Simulation summary

According to r2SCAN linear response, MnCo3C in Pm-3m (transition: Curie) has a Weiss temperature from linear-response exchange parameters of 1024 K, a spin-wave bandwidth (linear response) of 554 meV and a spin-wave stiffness D from linear response of 393 meV Å². According to r2SCAN linear response, Mn2NiAuSb2 in P-4m2 (transition: Curie) has a Weiss temperature from linear-response exchange parameters of 648 K and a spin-wave bandwidth (linear response) of 92 meV. According to r2SCAN linear response, Sr₂CrOsO₆ (strontium chromium osmium oxide) in I4/m (transition: Curie) has a Weiss temperature from linear-response exchange parameters of -877 K and a spin-wave bandwidth (linear response) of 166 meV. At the PBE linear response level, Co₉H (cobalt hydride) in I4/mmm (transition: Curie) shows a Weiss temperature from linear-response exchange parameters of 1802 K, a spin-wave bandwidth (linear response) of 918 meV and a spin-wave stiffness D from linear response of 535 meV Å². According to r2SCAN+U linear response, FeTaO4 in I41md (transition: Néel) has a Weiss temperature from linear-response exchange parameters of -436 K. In the lab, FeTaO4 (P42/mnm) shows a Curie-Weiss temperature of -456 K. At the r2SCAN linear response level, Nb2MnCo2Ga in R-3m (transition: Curie) shows a Weiss temperature from linear-response exchange parameters of 418 K. At the r2SCAN linear response level, BaCrRuH6 in Cc (transition: Néel) shows a Weiss temperature from linear-response exchange parameters of -160 K, a spin-wave bandwidth (linear response) of 20 meV and a linear-response magnon speed of 12.0 km s⁻¹. At the PBE linear response level, antiperovskite PdCo₃N (transition: Curie) shows a Weiss temperature from linear-response exchange parameters of 1103 K. At the r2SCAN linear response level, KFeSe2 in C2/c (transition: Néel) shows a Weiss temperature from linear-response exchange parameters of -1973 K, a spin-wave bandwidth (linear response) of 209 meV and a linear-response magnon speed of 90.0 km s⁻¹. According to PBE+U linear response, Co₂PtS₃ (cobalt platinum sulfide) in P4̄m2 (transition: Néel) has a Weiss temperature from linear-response exchange parameters of -555 K, a spin-wave bandwidth (linear response) of 79 meV and a linear-response magnon speed of 26.2 km s⁻¹. At the r2SCAN linear response level, CsFe₂F₇ (cesium iron fluoride) in Pmc2₁ (transition: Néel) shows a Weiss temperature from linear-response exchange parameters of -537 K, a spin-wave bandwidth (linear response) of 62 meV and a linear-response magnon speed of 23.4 km s⁻¹. At the PBE linear response level, Sr₂MnReO₆ (strontium manganese rhenium oxide) in I4/mmm (transition: Curie) shows a Weiss temperature from linear-response exchange parameters of 843 K. At the PBE linear response level, FeThAsN in P4/nmm (transition: Néel) shows a Weiss temperature from linear-response exchange parameters of -1216 K and a spin-wave bandwidth (linear response) of 285 meV. According to r2SCAN linear response, Cs₂CoVCl₆ (cesium cobalt vanadium chloride) in P3̄m1 (transition: Néel) has a Weiss temperature from linear-response exchange parameters of -397 K, a spin-wave bandwidth (linear response) of 90 meV and a linear-response magnon speed of 39.1 km s⁻¹. At the r2SCAN linear response level, Cs₂FeO₅P in Cc (transition: Néel) shows a Weiss temperature from linear-response exchange parameters of -1039 K, a spin-wave bandwidth (linear response) of 119 meV and a linear-response magnon speed of 56.4 km s⁻¹. According to r2SCAN linear response, Mn3Se4 in C2/m (transition: Curie) has a Weiss temperature from linear-response exchange parameters of 686 K, a spin-wave bandwidth (linear response) of 141 meV and a spin-wave stiffness D from linear response of 350 meV Å².